Y2Co(SO4)2(TeO3)2 (P-1), (010) surface, ending in O over O and OTe, from the bulk band edges by r2SCAN+U -> electron affinity 3.29 eV
Cu3CaO4 (Pm-3n), (100) face, terminated by half a plane of CaCu2 over CuO4, from the bulk band edges by r2SCAN -> electron affinity 2.78 eV
Ba2OTe (P4/nmm), (100) surface, ending in Ba2OTe over Ba2OTe, from the bulk band edges by r2SCAN+rVV10 -> electron affinity 1.83 eV
ZnCu2SiTe3S (Cm), (110) face, terminated by half a plane of Zn over Te, from the bulk band edges by HSE06 -> electron affinity 4.13 eV
AlZn2CuS4 (I-42m), (101) face, terminated by half a plane of Cu over S, from the bulk band edges by r2SCAN -> electron affinity 3.47 eV
LiBeAs (P4/nmm), (101) surface, ending in Li over Be, from the bulk band edges by HSE06 -> electron affinity 2.05 eV
PdEu2H4 (Pnma), (010) face, terminated by H over Eu2PdH2, from the bulk band edges by HSE06 -> electron affinity 1.94 eV
CsGaCl4 (Pnma), (001) surface, ending in Cl over Cl and CsCl2, from the bulk band edges by r2SCAN+rVV10 -> electron affinity 2.94 eV
AlIn3Sb4 (I-42m), (110) face, terminated by InAlSb2 over Sb, from the bulk band edges by r2SCAN+rVV10 -> electron affinity 4.25 eV
Cs2Cr(SO4)2·6H2O (P21/c), (10-2) surface, ending in H over O, half a plane of H, half a plane of H, H and O, from the bulk band edges by HSE06 -> electron affinity 0.50 eV
farringtonite-type MgCo2P2O8, (011) face, terminated by O over Co, O, P and O, from the bulk band edges by r2SCAN+U -> electron affinity 3.58 eV
TiGeVO6 (P42nm), (210) surface, ending in 3 O over 3 O, TiGeV and 3 O, from the bulk band edges by r2SCAN+U -> electron affinity 5.60 eV